Calculated properties

According to transition-state theory on rev-vdW-DF2//r2SCAN+rVV10, H2 adsorbed on a full inhibitor layer of butanethiol (bound by BuSH + OH* → C4H9S* + H2O; 3.0 per nm²) on hydroxylated m-ZrO2(-111) with 4.5 × 10¹⁴ bridging OH/cm² (cell footprint 1.33 nm², gas pressure set to 10 Pa) (remark: r2SCAN+rVV10 missed its lab check on layers' densities and losses; the reference surface relaxed to a lower form) has a log10 of the equilibrium fractional coverage by the intact molecule, ignoring reactions (250 °C) of -9.7.
At the transition-state theory on rev-vdW-DF2//r2SCAN+rVV10 level, tricarbonyl(trimethylenemethane)ruthenium adsorbed on a full inhibitor layer of butylphosphonic acid (bound by BuPO3H2 + OH* → PC4H10O3* + H2O; 0.7 per nm²) on methylated a-SiO2 slab modeling SiOCH, bearing 2.8 Si-CH3 groups and 1.4 OH groups per nm² (cell footprint 1.45 nm², gas pressure set to 10 Pa) (remark: not checked against measurements; one patch of a glass that a learned potential made; the slab may have a lower form; with estimated vibrations) shows a log10 of the equilibrium fractional coverage by the intact molecule, ignoring reactions (250 °C) of -9.5.
According to transition-state theory on optB88-vdW//r2SCAN+rVV10, (1-ethyl-1,4-cyclohexadiene)(ethylbenzene)ruthenium adsorbed on a full inhibitor layer of trimethoxy(propyl)silane (bound by Si(nPr)(OMe)3 → SiC6H15O3* + ½ H2; 1.9 per nm²), less one molecule per cell, on clean Ru(0001) surface (cell footprint 1.57 nm², gas pressure set to 10 Pa) (remark: not checked against measurements; with estimated vibrations) has a log10 of the equilibrium fractional coverage by the intact molecule, ignoring reactions (250 °C) of -0.2.
According to transition-state theory on rev-vdW-DF2//r2SCAN+rVV10, MoO2Cl2 adsorbed on a full inhibitor layer of 1,2,4-triazole (bound by triazole + OH* → C2H2N3* + H2O; 2.7 per nm²), less one molecule per cell, on amorphous Al2O3 film surface with an areal OH density of 7.2/nm² (cell footprint 1.11 nm², gas pressure set to 10 Pa) (remark: not checked against measurements; one patch of a glass that a learned potential made; the slab has a lower form; with estimated vibrations) has a log10 of the equilibrium fractional coverage by the intact molecule, ignoring reactions (400 °C) of -3.5.